the aqueous cleavage of the In-N bond of In(OH)F(H2O)-NHIn(OH)2(H2O) (a cluster model of InN) by F⁻, 3 further explicit waters, etchant at 1 mol/L, a path on which the metal first binds the new group / LC-ωPBE-D3(BJ)/SMD//B3LYP-D4 (remark: this method missed its lab check; the metal has fewer neighbors than in many solids, so may react far more easily than its film; the metal may hold too few waters; ωB97M-V's barriers on metals are below measured ones; forms with a further bridge, which can be much lower, were left out) / log₁₀(k_TST/s⁻¹) per bond (25 °C, [etchant] = 1 M): 0.5
reaction cyclo[C(CH2CH3)(Si)CHCHCHCH]* → (EtCp)* + Si* on Co/Si-terminated CoSi2(110) / optB88-vdW//rev-vdW-DF2 (remark: the same calculation in rev-vdW-DF2 missed its lab check) / activation energy from the adsorbed reactant: 0.62 eV
dissociation step *CH3C(O)2CHCO → *CH3C(CH)(O)O + *CO on the (100) facet of Ir / optB88-vdW//rev-vdW-DF2 (remark: the same calculation in rev-vdW-DF2 missed its lab check) / activation energy from the adsorbed reactant: 0.75 eV
O(2×2)/Ru(0001) surface with hcp-site O at 1/4 ML coverage, C atom (bonded to 3 H and N; one of 8 alike) of intact adsorbed Hf(NMe2)4, coverage 0.99 × 10¹⁴ cm⁻² / RPBE ΔSCF on r2SCAN+rVV10 geometries (remark: not checked against measurements) / core-level C 1s binding-energy shift (relative to C bonded to 3 H and N in gaseous Hf(NMe2)4, a mean over 8 such atoms, after adding the adsorbate-free surface's work function): -0.83 eV
clean In0.5Ga0.5As(110), O atom (bonded to As and 2 Ga of the surface) of reacted O3 (split into O2 (on As and Ga) and O (on As and Ga)), coverage 0.69 × 10¹⁴ cm⁻² / HSE06 ΔSCF on r2SCAN+rVV10 geometries (remark: its lab check passed, but had no case like this; the alloy is an ordered stand-in; other products may be lower) / binding energy Eb of the oxygen 1s level with respect to the vacuum level of the surface without adsorbates (calibrated to one measured line): 535.49 eV
amorphous In-Ga-Zn oxide (In:Ga:Zn = 3:1:1), O atom (bonded to 3 In and 1 Ga; 2.84 Å from the defect) at an O vacancy holding two H (charge +2; as one H on metal and a hydroxyl; the missing O was bonded to 4 In; nearest metals In at 2.1 Å, In at 2.5 Å, In at 2.6 Å, In at 3.1 Å and In at 3.7 Å) / r2SCAN (remark: such values missed their lab check; a learned potential made the glass; the sign means little, as η is near 1) / NQCC C_Q for ¹⁷O: -3.42 MHz / EFG asymmetry parameter η: 0.99
AlN(10-10) with coadsorbed NH2 and H, one on each first-layer Al and N atom, respectively, F atom (bonded to Al of the surface; accepting an H bond from N) of reacted WF6 (split into F5H2NW (with NH2 from the slab, on N) and F (on Al)), coverage 1.08 × 10¹⁴ cm⁻² / r2SCAN on r2SCAN+rVV10 geometries (remark: other products may be lower) / Bader effective charge of fluorine in the ground state: -0.86 e / Bader charge on F in the core-hole state, including the charge of the hole: -0.02 e / Bader electrons gained by the adsorbate upon core-hole creation (overestimates the charge transfer): 0.17
Sn substituting for Al at the Σ3 (111)[1-10] symmetric tilt grain boundary in CsCl-type NiAl, one solute atom per 0.57 nm² / PBEsol (remark: not checked against measurements) / energy change on moving the solute from a substitutional site in bulk NiAl to the most stable segregation site: -0.82 eV
diamond-cubic Ge in Fd-3m, Ga on Ge's site next to N on Ge's site, at the measured lattice, charge 0, C3v symmetry / RPBE / average N–Ge bond length (3 bonds of the defect N, 64-site supercell, single k-point): 2.099 Å
added Hf atom in a-Cu50Ta50, starting positions at the largest voids, after relaxation, mean over sites / r2SCAN (remark: this method missed its lab check; a learned potential made the glass; some hops end in hardly any well; single hops understate the barrier to diffusion) / activation energy of the lowest-barrier elementary jump: 1.48 eV
migration of Si atoms along the symmetric Σ7 [-111] tilt grain boundary on the (321) plane in fcc Rh / RPBE (remark: the same calculation in r2SCAN missed its lab check) / segregation energy from the energetically most favorable site in bulk rhodium (negative if exothermic): -0.84 eV
hydroxylated monoclinic HfO2(-111) slab carrying 2.3 terminal OH groups, 2.3 bridging OH groups and 2.3 H2O molecules per square nanometer of surface, Zr atom (in C6H18N3Zr; bonded to 3 N, and to 2 O of the surface) of the adsorbed product of the step O-H* + Zr(NMe2)4 → O-Zr(NMe2)3* + HNMe2, coverage 0.76 × 10¹⁴ cm⁻² / r2SCAN on r2SCAN+rVV10 geometries (remark: the product may have lower forms) / Bader effective charge of zirconium in the ground state: 2.46 e / Bader charge on Zr in the core-hole state, including the charge of the hole: 2.38 e / Bader electrons gained by the adsorbate upon core-hole creation (overestimates the charge transfer): 0.31
clean TiC(100) surface, ordered monolayer of the carboxylic acid C5H10O2 (R-COOH → RCOO* + ½ H2, R = butyl), 5.36 molecules per square nanometre, with 1 in the computational cell / r2SCAN+rVV10 on rev-vdW-DF2 geometries (remark: not checked against measurements) / energy change per molecule on reaction of the gas with the uncoated surface (negative if energy is released): -1.27 eV / work function of the unfunctionalized surface: 4.54 eV
4H-SiC, Tc incorporated on the Si sublattice, 4H polytype, charge 0, spin 1/2, on the quasi-cubic site of Si, about C1 symmetry, nucleus: Tc with 4 C at 1.97 to 2.04 Å, part of the defect and with the most spin / HSE06 / Voronoi spin population of the atom: 0.828 electrons / Ns↑ − Ns↓ in the atom's PAW sphere: 0.005 electrons / integrated p spin density inside the atomic PAW sphere: -0.003 electrons / d-orbital spin population in the atom's PAW sphere: 0.761 electrons
an extra K atom in amorphous Ta40W35Si25, relaxed from the largest voids, mean over sites / r2SCAN (remark: a learned potential made the glass) / electrons lost by K at the lowest-barrier hop's transition state (Bader analysis): 0.40 e / atomic volume of K from Bader analysis, saddle point of the easiest hop: 13.1 Å³ / magnetic moment of K at the saddle point of the lowest-barrier hop: 0 μB / minimum K–neighbour separation at the saddle point of the most facile hop: 2.51 Å
a-InGaZnO4 at a low density of 4.75 g/cm³, In atom (bonded to 5 O; to 6 O without the defect; 2.41 Å from the defect) at an O vacancy with one H 4.3 Å away (charge +1; as H on metal; the missing O was bonded to 2 In and 1 Ga; the metals nearest to the vacant site are Ga at 1.9 Å, In at 2.4 Å, In at 2.9 Å, Zn at 3.3 Å and Zn at 4.0 Å) / r2SCAN (remark: not checked against measurements; a learned potential made the glass; without the cell's charged background, about 0.2 eV higher per unit of positive charge; with the core hole its sign may differ) / In 1s BE shift (initial state only) vs. mean In BE of the defect-free film: 0.47 eV / initial-state In 1s core-level shift (CLS) from the same atom's binding energy in the pristine structure: 0.08 eV
a-InZnO (In:Zn = 1:5), O atom (bonded to 4 Zn; 3.33 Å from the defect) at an O vacancy with one H 2.7 Å away (charge -1; as H on metal; the missing O was bonded to 4 Zn; the metals nearest to the vacant site are Zn at 1.6 Å, Zn at 1.7 Å, Zn at 1.7 Å, Zn at 2.8 Å and Zn at 3.1 Å) / r2SCAN (remark: such values missed their lab check; a learned potential made the glass; metals trap two of the electrons, and in HSE06 such forms are almost never as stable as charge +1) / NQCC C_Q for ¹⁷O: 0.64 MHz / EFG asymmetry parameter η: 0.79
α-cristobalite SiO2(101) surface with 4.9 single silanol groups/nm², reaction O-SiMe2Cl* + NH3 → O-SiMe2(NH2)* + HCl (co-reactant's ligand exchange; following O-H* + SiMe2Cl2 → O-SiMe2Cl* + HCl; the grafted Si is bonded to one O of the surface), 1.63 nm² supercell / transition-state theory on RPBE//r2SCAN+rVV10 (remark: r2SCAN+rVV10 missed its lab check on barriers; a higher saddle may lie on the way) / common logarithm of the rate coefficient in s⁻¹ for reaction from the adsorbed state at T = 300 °C: 2.3 / common logarithm of the rate coefficient in s⁻¹ for reaction from the adsorbed state at T = 400 °C: 3.6
argutite (GeO2), Ga incorporated on the Ge sublattice, charge 0, spin 1/2, about Cs symmetry, nucleus: Ga with 6 O at 1.88 to 2.06 Å, part of the defect, 2.06 Å from the atom with the most spin / r2SCAN on HSE06 geometries (remark: the isotropic part lacks core polarization; in a test radical the isotropic part was over 25% off the all-electron value) / ⁶⁹Ga isotropic hyperfine coupling: -34.3 MHz / ⁶⁹Ga anisotropic hyperfine parameter b (A∥ = a + 2b): -0.57 MHz
third transition state in the aqueous cleavage of the In-As bond of In(OH)2(H2O)-AsH2 (a cluster model of InAs) by acetic acid, 3 further explicit waters, etchant at 1 mol/L, a path on which the metal first binds the new group; at this point: In-As breaks / B3LYP-D4/C-PCM / In–As_LG distance (LG: leaving group): 3.620 Å / magnitude of the unstable-mode frequency: 31 cm⁻¹
O vacancy with added NH near the interface of SiO2 on Si(001) (model 2), 0.2 Å into the a-SiO2 from interface 1 / HSE06 (remark: one site in one model; the passivant doesn't stay bonded at the defect; this method missed its lab check) / Fermi contact coupling of 29Si at the atom carrying the most spin, charge state -1: -287.3 MHz
an O vacancy near the interface of Al2O3 on Ga-terminated GaAs(001), 0.1 Å into the amorphous Al2O3 from interface 1, the upper cation-terminated (001) face of GaAs against Al2O3 / HSE06 (remark: one site in one model; one charge is only metastable; includes a wider rearrangement of the stack; a lower structure may be missing; this method missed its lab check) / ε(+2/0) − E_VBM, GaAs: 1.29 eV
the reaction MoO2* → MoO* + O* on Si-terminated Mo5Si3(110) / rev-vdW-DF2 (remark: this method missed its lab check; the saddle has no imaginary mode on a rigid slab) / activation energy from the adsorbed reactant: 0.32 eV
ZnO, Pd incorporated on the Zn sublattice, charge +1, spin 3/2, about C3v symmetry, nucleus: Zn with 4 O at 1.95 to 2.02 Å, 3.24 Å from the atom with the most spin, mean of 3 alike / r2SCAN on HSE06 geometries (remark: the isotropic part lacks core polarization) / ⁶⁷Zn Fermi contact parameter a: -2.18 MHz / b(⁶⁷Zn) (hyperfine convention A∥ = a + 2b): 0.26 MHz
ordered Hf0.5Zr0.5O2 in Pc, pair made of a missing Zr atom and W incorporated on the Hf sublattice, polar orthorhombic phase, Hf and Zr in alternate (001) planes, charge 0, atom: W with 7 O at 1.77 to 2.21 Å, part of the defect / PBEsol ΔSCF on r2SCAN geometries (remark: such values missed their lab check, which had only other elements) / W 4f core-level shift with respect to W_Hf in the +2 charge state: -0.45 eV
NiF2(110), reaction Ni* + F* + Si(CH3)3(OCH3)(g) → Ni(OCH3)* + SiF(CH3)3(g) at a top Ni atom (originally bonded to 5 F), 1.20 nm² cell / HSE06-D3(BJ)//r2SCAN+rVV10 (remark: not checked against measurements) / reaction energy of the ligand's uptake: -0.49 eV
alpha-Al2O3, Pd diffusing interstitially, path: the lowest for long-range travel, charge +2 / HSE06 (remark: a change of spin could lower the barrier; not checked against measurements) / barrier height for migration: 3.05 eV / migration volume (positive if pressure raises the barrier): 4.6 Å³
PtAl2 in Fm-3m, fluorite phase, (001)[110] shear deformation with the remaining strain components free to relax / PBEsol (remark: past the first instability in r2SCAN) / Cauchy shear stress at 31.5% shear strain: 8.87 GPa / Cauchy shear stress at 33.2% shear strain: 9.31 GPa
the reaction Sc(N(CH3)2)3* → Sc(N(CH3)2)2* + N(CH3)2* on Al/Sc-terminated Al3Sc(111) precovered with 10.3 H per nm², 2.03 nm² cell / harmonic transition-state theory on optB88-vdW//rev-vdW-DF2 (remark: the same calculation in rev-vdW-DF2 missed its lab check on clean surfaces' barriers; the surface itself rearranges; may be too fast, as any rise to the separated fragments isn't counted) / log10 of the forward rate constant in s⁻¹ at 200 °C: 0.9 / log10 of the forward rate constant in s⁻¹ at 300 °C: 2.9 / log10 of the forward rate constant in s⁻¹ at 400 °C: 4.3
NbB2 in P6/mmm, Ge incorporated on the B sublattice / optB86b-vdW on r2SCAN geometries (remark: not checked against measurements) / Ge impurity formation energy, referenced to bulk Ge and bulk B: 4.56 eV
Mg/Mg(0001), single adatom at a B-type step / transition-state theory on RPBE with r2SCAN+rVV10's prefactor (remark: the same calculation in r2SCAN+rVV10 missed its lab check on barriers; only a scale, as the barrier is under 3 kT) / downhill hop rate across the step edge, per path, 25 °C: 2.1e+11 s⁻¹ / downhill hop rate across the step edge, per path, 100 °C: 3.3e+11 s⁻¹ / downhill hop rate across the step edge, per path, 250 °C: 5.6e+11 s⁻¹ / downhill hop rate across the step edge, per path, 400 °C: 7.5e+11 s⁻¹
a-InZnO (In:Zn = 5:1), Zn atom (bonded to 4 O; 3.82 Å from the defect) at an O vacancy holding one H (charge -1; as H on metal; the missing O was bonded to 3 In; nearest metals In at 1.8 Å, In at 2.1 Å, In at 2.4 Å, In at 3.4 Å and In at 3.6 Å) / r2SCAN (remark: not checked against measurements; a learned potential made the glass; it may ionize in a larger cell; metals trap two of the electrons, and in HSE06 such forms are almost never as stable as charge +1; without the cell's charged background, about 0.2 eV higher per unit of positive charge; with the core hole its sign may differ) / Zn 1s BE shift (initial state only) vs. mean Zn BE of the defect-free film: -0.03 eV / initial-state Zn 1s core-level shift (CLS) from the same atom's binding energy in the pristine structure: 0.13 eV